Si(100)-(2×1), with one F on each dimer atom, Ga atom (in C4H10Ga; bonded to 2 C, and to F of the surface) of reacted GaEt3 (split into C4H10FGa (with F from the slab, with no bond to the surface) and C2H5 (on Si)), coverage 0.85 per nm² | PBEsol ΔSCF on r2SCAN+rVV10 geometries (remark: not checked against measurements; other products may be lower) | core-level Ga 2p3/2 binding-energy shift (relative to Ga bonded to 3 C in gaseous GaEt3): 0.69 eV
amorphous SiO2 with 4.1 OH per nm², reaction Ru(tmm)(CO)3 → Ru(tmm)(CO)2* + CO (Ru(tmm)(CO)3 = tricarbonyl(trimethylenemethane)ruthenium) at a full inhibitor layer of butyltrihydroxysilane (bound by Si(nBu)(OH)3 + H* → SiC4H11O2* + H2O; 2.8 per nm²), less one molecule per cell,, 1.45 nm² cell, gas at 10 Pa | transition-state theory on optB88-vdW//r2SCAN+rVV10 (remark: not checked against measurements; one patch of a glass that a learned potential made; the slab has a lower form; with estimated vibrations) | log10 of the rate constant of the reaction from the adsorbed state in s⁻¹ (250 °C): -4.1